Computed values

We ran HISS on C_O with added H near the a-Al2O3/a-In3GaZn2O8 interface (2.3 angstroms inside the In3GaZn2O8 (amorphous) from interface 1) (remark: one site in one model; one charge is only metastable; includes a wider rearrangement of the stack; its depth differs with its charge; the same calculation in HSE06 missed its lab check) and found that its transition level above valence band of amorphous In3GaZn2O8 (+3/+2) is 4.69 eV.
We ran RPBE//rev-vdW-DF2 on the reaction Ru(hfac)2(CO)2* → Ru(CF3C(O)CC(CF3)O)(hfac)(CO)2* + H* on Ru(0001) precovered with 13.2 Al per nm² (1.59 nm² cell, hfac: hexafluoroacetylacetonate) (remark: the surface itself rearranges; an adsorbed state may be short-lived; the barrier may be too high, as the path starts above the reactants' lowest state; the layer rearranges into a higher form than its reference, and a lower one may exist; the search may have missed a lower arrangement of the layer) and found that its activation barrier from the adsorbed reactant is 1.99 eV.
We ran r²SCAN molecular dynamics on the recoil ejection of AlF from the surface of rearranged form of amorphous Al2O3 with F, then modified (O replaced by 2 F: 5.4 per nm²) (outward-normal kick to the whole AlF group incl. shared ligands, 1 Al-O, 3 Al-F and 1 F-Al bonds to the surface, Al 2.14 Å below the highest atom, 1.11 nm² cell, 0 K) (remark: not checked against measurements; may be off, as the trajectory didn't conserve energy well; it passes close to another atom; a weaker kick sends it skimming sideways, and might free it in the end; a learned potential made the glass; the threshold for a recoil of one of its atoms alone could be quite different) and found that its threshold recoil energy (at which the Al leaves as AlF3) is 13.1 eV.
When the Si2H6* → 2 SiH3* step on the Ni/Si-terminated NiSi(111) surface at a precoverage of 1.7 CH2CHCH2 per nm² (lateral cell area: 1.16 nm²) is calculated with rev-vdW-DF2 (remark: not checked against measurements; an adsorbed state may be short-lived; it may split as it lands), the reaction energy (each species adsorbed separately) is -1.37 eV.